BaPbP (space group P4/nmm), (210) surface by r²SCAN => surface energy 0.46 J/m²
tetragonal Ru₂YZr (space group P4/mmm), (210) surface plane by r²SCAN => surface energy 2.14 J/m²
Ba2AgInO4 (space group P4/mmm), (110) surface by r²SCAN => surface energy 0.80 J/m²
triclinic Bi₁₆O₄₀S₇Zr (space group P1), (12̄1) surface plane by r²SCAN (remark: perhaps lowered by a distortion) => surface energy 0.42 J/m²
TaSb3O7 (space group C2221), (110) surface by r²SCAN (remark: perhaps lowered by a distortion) => surface energy 0.05 J/m²
orthorhombic CuGd₂NaS₄ (space group Cmcm), (130) surface plane by r²SCAN => surface energy 0.52 J/m²
orthorhombic Mn₁₁Pb₈ (space group Pnma), (100) surface plane by r²SCAN (remark: perhaps lowered by a distortion) => surface energy 0.68 J/m²
orthorhombic FeSiTa (space group Pnma), (210) surface plane by r²SCAN => surface energy 2.27 J/m²
wurtzite MgTe (space group P6₃mc), (213̄0) surface plane by r²SCAN => surface energy 0.36 J/m²
orthorhombic C₂CrU (space group Pnma), (110) surface plane by r²SCAN => surface energy 2.07 J/m²
hexagonal CuSbSr (space group P6₃/mmc), (101̄3) surface plane by r²SCAN => surface energy 0.83 J/m²
Rh3Se8 (space group R-3), (02-21) surface by r2SCAN+rVV10 => surface energy 0.94 J/m²